When monoclinic K3TbF6 [P2_1/c, monoclinic] is calculated with r²SCAN, the density is 3.48 g/cm³ and the energy above competing phases is 31 meV/atom.